DFT results

wurtzite-phase ZnO(101̄0), clean, band of the Mo-O stretch of O bonded to Mo and Zn (one mode per cell) at the reacting site after the step MoO2Cl2 → MoO2Cl* + Cl*, cell covering 1.3 square nanometres | rev-vdW-DF2 (remark: not checked against measurements; the product may have lower forms) | IR band intensity per simulation cell (electric field along the surface normal): 1.3 km/mol
amorphous 2:3:1 indium-gallium-zinc oxide, Zn atom (bonded to 5 O; 2.84 Å from the defect) at an O vacancy holding two H (charge +2; as one H on metal and a hydroxyl; the missing O was bonded to 1 In, 2 Ga and 1 Zn; nearest metals Ga at 1.8 Å, Ga at 2.3 Å, In at 2.4 Å, Zn at 2.8 Å and Ga at 3.4 Å) | HSE06 on r²SCAN geometries (remark: such values missed their lab check; a learned potential made the glass) | ⁶⁷Zn quadrupole coupling constant (C_Q): 22.0 MHz
β-Si₃N₄(0001) with 6.0 Si-H and 6.0 NH per nm², etch step (*N)2(*NH)SiH + H2O(g) → (*N)2SiH(OH)···*NH2 (H2O adding across the Si-N back bond (to *NH)), computational cell spanning 1.50 nm² in the surface plane | transition-state theory on rev-vdW-DF2//r²SCAN+rVV10 (remark: r2SCAN+rVV10 missed its lab check on barriers) | log10 of the reaction rate per free site in s⁻¹ from the gas phase at 1 Torr and 25 °C: -16.8 | log10 of the reaction rate per free site in s⁻¹ from the gas phase at 1 Torr and 250 °C: -8.9 | log10 of the reaction rate per free site in s⁻¹ from the gas phase at 1 Torr and 600 °C: -4.6 | log₁₀[k(25 °C)/s⁻¹] for reaction from the adsorbed complex: -11.9 | log₁₀[k(250 °C)/s⁻¹] for reaction from the adsorbed complex: -1.8 | log₁₀[k(600 °C)/s⁻¹] for reaction from the adsorbed complex: 3.5
HfZrO4 [P-1], interstitial Cr, an ordered alloy | r²SCAN with HSE06 band edges (remark: a lower state may be missing; an unsure finite-size correction; such peaks were too low in GaN) | luminescence peak if a centre of charge +3 captures an electron radiatively: 1.63 eV